DFT results

compound	symmetry	case	experiment	method	work function φ [eV]
Heusler Pd2TiSn	-	(331) surface plane	-	DFT-r2SCAN	4.53
rock-salt ZrC	Fm-3m, No. 225	(100) surface plane	ZrC (Fm-3m): work function = 3.8 eV	DFT-r2SCAN	4.10
intermetallic TaNb2	I4/mmm, No. 139	(105) surface plane	-	DFT-r2SCAN	4.10
FeCo3Ni3B3	P63mc	(10-10) surface	-	DFT-PBEsol	4.94
intermetallic ScNi5	P6/mmm, No. 191	(20-21) surface plane	-	DFT-r2SCAN	4.21
calcium palladium silicide CaPd4Si2	P42/mnm, No. 136	(111) surface plane	-	DFT-r2SCAN	3.84
intermetallic Ni13Pt2	P-1, No. 2	(011) surface plane	-	DFT-r2SCAN	4.68
Mg3Fe4Pd6ZnAl6	Pmmm, No. 47	(001) surface plane	-	DFT-r2SCAN	4.02
manganese cobalt germanide Mn2Co3Ge	R-3m, No. 166	(0001) surface plane	-	DFT-r2SCAN	4.16
intermetallic PtIn3	Immm, No. 71	(101) surface plane	-	DFT-r2SCAN	3.92
NbAs2	C2/m	(20-1) surface	-	DFT-r2SCAN	4.99
Ti3BO	Pnma	(031) surface	-	DFT-r2SCAN	3.89